DFT results

1. Tl₁₂Sb (Im3̄): DFT (r2SCAN) formation energy 0.01 eV/atom
2. HfMoZn₄ (F4̄3m): DFT (r2SCAN) formation energy -0.20 eV/atom
3. YCo₂GaC (Cmcm): DFT (r2SCAN) formation energy -0.34 eV/atom
4. Cs3MoF6 (Fm-3m): r²SCAN+U formation energy -2.97 eV/atom
5. AgZnGaS₃ (Cm): r²SCAN+rVV10 formation energy -0.72 eV/atom
6. Sc₃Mg₄Al (Im3̄m): DFT (r2SCAN) formation energy -0.01 eV/atom
7. 4H-SiC: DFT (r2SCAN) formation energy -0.29 eV/atom; vs observed: formation enthalpy -66.6 kJ/mol (4H)
8. Zr4RhSi (I422): DFT (r2SCAN) formation energy -0.68 eV/atom